Computed values

r²SCAN predicts that a Te_Br center (next to 2 Mg and 1 Ni) in Mg2NiBr6 (C2/m) (substitution level 1/18) has a total spin moment ms of the cell of 5 μ_B and a largest on-site spin moment of 1.553 μ_B.
r²SCAN predicts that a v_La^× center (site 1 of 3) in La3LuO6 (Pm) (supercell size: 30 atoms) has a total spin moment ms of the cell of 1 μ_B and a largest on-site spin moment of 0.576 μ_B.
mBEEF gives a v_Ba^× center in BaCa2P2 (P-3m1) (supercell size: 45 atoms) a total spin moment ms of the cell of 2 μ_B and a largest on-site spin moment of 0.107 μ_B.
GGA-PBEsol predicts that a Se_Ag center in Ag2ZnSnS4 (silver zinc tin sulfide) (I-42m) (substitution level 1/10) (remark: doubtful) has a total spin moment ms of the cell of 0.250 μ_B and a largest on-site spin moment of 0.038 μ_B.
HSE predicts that Si substituting for P in a sheet of RhPCl2 (1 in 9) has a total spin moment ms of the cell of 1 μ_B.
optB86b-vdW predicts that an As_i^× center in SrSbAsO6 (P312) (supercell size: 27 atoms) has a total spin moment ms of the cell of 1 μ_B and a largest on-site spin moment of 0.142 μ_B.
HSE gives a Va_V^× center in V3FeGaSe8 (R3m) (supercell size: 26 atoms) (remark: doubtful: the cells may differ in a second way, such as a distortion that only some of them made, so their differences needn't come from the stated change) a total spin moment ms of the cell of 11 μ_B and a largest on-site spin moment of 3.144 μ_B.
r2SCAN+D3(BJ)-ATM gives a Ga_P^× center (site 1 of 4) in In6GaP4As3 (P1) (supercell size: 28 atoms) (remark: doubtful) a total spin moment ms of the cell of 0.218 μ_B and a largest on-site spin moment of 0.028 μ_B.